SnGe5 [P3m1], at 4.5 GPa by DFT (PBEsol) (remark: without LO-TO splitting) => highest Γ-point phonon frequency 293 cm^-1
Cl6NaRbSn2 [No. 146] by SG4 => calculated bandgap energy 3.16 eV
SrCaYAgSe4 [P2/m] by r²SCAN+D3(BJ)-ATM => mean atomic volume 25.9 Å3/atom
AsGeSe [No. 52], +3% (001) biaxial strain by HSE06+D3(BJ) => calculated minimum vertical band gap 2.068 eV
AlInSe3 [No. 9] by rev-vdW-DF2 (remark: doubtful: it includes the strain energy of another functional's geometry) => formation enthalpy -0.67 eV per atom
As3In7P2Sb2 [No. 160] by r2SCAN meta-GGA => length of lattice vector a 4.369 Å, c-axis length 75.08 Å, density ρ 5.355 g/cm^3, mean nearest-neighbor separation 2.636 Å
Al4FeRu [No. 65] by r2SCAN meta-GGA => isotropic aggregate VP 7.894 km/s, transverse elastic wave velocity in the polycrystal 4.835 km/s, elastic-constant Debye temperature TD 673.5 K
C4CaMg [No. 65] by r2SCAN meta-GGA => formation enthalpy 0.04 eV per atom